First-principles data

Within LAK on r2SCAN geometries, an O atom (of a hydroxyl; neighbours Ga at 1.90 Å (which has 4 O), Ga at 1.93 Å (4 O); H at 1.000 Å; 1.0 Å from the defect) at interstitial H (charge +1; as a hydroxyl; nearest metals Ga at 2.4 Å, Zn at 2.5 Å, Ga at 2.5 Å, Ga at 2.6 Å and Zn at 3.3 Å) in amorphous GaZnO_x (Ga/Zn = 2/1) (remark: such values missed their lab check; a learned potential made the glass) is found to have a NQCC C_Q for ¹⁷O of 6.29 MHz and an asymmetry parameter η of the electric field gradient tensor of 0.49.

The Ti_Si–Mg_Si center in beta-silicon nitride (P6_3/m) (spin state with total moment 1 μB for defect charge -1 and 0 μB for defect charge -2) was studied in HISS (remark: this method missed its lab check), where its transition level ε(−1/−2) measured from the VBM equals 1.80 eV and its transition level ε(−1/−2) measured down from the CBM equals 4.82 eV.

an excess Rh atom in non-crystalline Ge2As3Se5 (average of the lowest-energy sites of the cells) was studied in PBEsol on r2SCAN geometries (remark: not checked against measurements; a learned potential made the glass; the guest binds to a flaw of the glass in some cells), where its transition level ε(+1/−1) measured from the VBM equals 0.44 eV.

Within DFT-r2SCAN, the H_i–N_As center in zinc-blende gallium arsenide (charge 0, C3v symmetry, local vibrational mode: the 2nd highest of 4, a bend or wag of H across its bond to N, 2-fold degenerate) is found to have a fraction of the mode's kinetic energy localized on the defect's H atom of 0.95 and a fraction of the mode's kinetic energy localized on the defect's N atom of 0.05.